Within PBEsol, GaAl2Sb3 in P3m1, #156 is found to have a lattice constant a of 4.345 Å, a unit cell dimension c of 10.63 Å, a calculated density of 4.672 g/cm3, an avg. NN distance r_NN of 2.656 Å and a minimum interatomic distance of 2.647 Å. Within PBE+D3(BJ), I substituting for S in 2H-MoS2 in P63/mmc (25% I) is found to have a lattice constant a of 3.222 Å, a unit cell dimension c of 12.75 Å, a mean dopant–neighbour distance over the 3 closest atoms of 2.839 Å and a volume change per atom of 10.71 %. Within PBEsol, In substituting for Sn (site 1 of 2) in Sn2GeSiO8 in Imm2, #44 (site fraction 1/8) is found to have a lattice constant a of 6.468 Å, a lattice parameter b of 6.469 Å, a unit cell dimension c of 6.014 Å, a mean dopant–neighbour distance over the 6 closest atoms of 2.101 Å and a volume change per atom of 0.717 %. Ti substituting for Ga in InGaPSb in R3m (1 in 7) was studied in PBE, where its lattice constant a equals 4.302 Å, its unit cell dimension c equals 21.20 Å, its mean dopant–neighbour distance over the 4 closest atoms equals 2.547 Å and its volume change per atom equals -0.289 %.